PBEsol predicts that P on As's site in zinc-blende InAs (F-43m) (neutral) has a P–In distance to the 4 nearest In neighbors of 2.59 Å.
r2SCAN with spin–orbit coupling predicts that PdY (Cmcm) (geometry optimized at the r²SCAN level, axis convention a < c < b) has a ρ₀λ product along a (constant mean free path approximation) of 12.2 ×10⁻¹⁶ Ω m², a (ρ₀λ)_b, constant mean free path of 22.8 ×10⁻¹⁶ Ω m², a ρ₀λ product along c (constant mean free path approximation) of 8.91 ×10⁻¹⁶ Ω m² and a ρ×λ figure of merit (constant mean free path, from the isotropic average of the conductivity tensor) of 12.6 ×10⁻¹⁶ Ω m².
HSE06 on r2SCAN+rVV10 geometries gives wurtzite AlN containing 16.7 at.% yttrium relative to total cations ((0001)-oriented film at -1% biaxial strain, single Al40Y8N48 special quasirandom structure, lowest unconstrained polarization-switching path found for 48 formula units) (remark: not checked against measurements) a switching barrier E_b of 60.3 meV per formula unit.
r2SCAN ΔSCF on r2SCAN+rVV10 geometries predicts that a surface Ti atom (bonded to 6 N; 3.4 Å below the surface's top heavy atom; one of 12 alike) of TiN(111), with a full layer of O in the places of the next N (remark: its lab check passed, but had no case like this; an idealized termination) has a titanium 2p3/2 core-electron binding energy shift (ΔCEBE) from the same level in the substrate of -0.08 eV, a Ti 2p3/2 core-level shift excluding final-state screening, relative to the same line of the substrate of -0.04 eV and a final-state component of the Ti 2p3/2 CLS (referenced to the substrate line) of -0.04 eV.
r²SCAN gives C on Si's site next to In on Si's site in diamond cubic Si (Fd-3m) (in its lowest form at each charge) a V_rel (q = 0) of -12.1 Å3, a min. slope of formation energy vs. (001) biaxial tensile strain across orientational variants of the defect, charge 0 of 62 meV/%, a biaxial strain coefficient of the defect formation energy ((001) plane, tensile positive), highest value over all orientations, charge state 0 of 108 meV/%, a lowest slope of formation energy vs. tensile strain among defect orientations, uniaxial stress along [110], charge 0 of 13 meV/% and a dE_f/dε for uniaxial stress ∥ [110] (ε > 0 in tension, q = 0, max. over orientations) of 88 meV/%.
optB88-vdW//r2SCAN+rVV10 predicts that the reaction O-H* + MoOCl4 → O-MoCl4(OH)* on α-cristobalite SiO2(101) with 4.9 single silanols per nm² (1.63 nm² cell) (remark: not checked against measurements) has an energy change of reaction from isolated reactants to adsorbed products of -0.50 eV.
transition-state theory on r2SCAN+rVV10 (no better than guessing on published processes) gives the initial uptake of bis(ethylcyclopentadienyl)ruthenium after the inhibitor butanoic acid (100 Pa; a layer with a one-molecule gap in each cell wherever it stays) on pristine Ru(0001) compared with an amorphous Si3N4 surface carrying 4.3 NH2 and 4.3 NH groups per nm² (precursor pressure of 10 Pa) (remark: this method missed its lab check on sticking probabilities; first steps on ideal surfaces, not a film's selectivity; one patch of a glass that a learned potential made; the slab has a lower form; this approach missed its lab check on selectivity; uptake on Ru(0001) is rough; uptake on Si3N4 may be too high) a log10 of the relative uptake rate on Ru(0001) versus Si3N4 at 150 °C of 22.2 and a log10 of the relative uptake rate on Ru(0001) versus Si3N4 at 250 °C of 17.9.
r2SCAN+rVV10 predicts that HfO2:Lu,Nb (6.25 and 6.25 cat%, respectively) in the monoclinic P21/c phase (no applied stress, one SQS realization with cell contents Hf28Lu2Nb2O64) (remark: not checked against measurements) has a K_VRH of 184 GPa and a G_H of 101 GPa.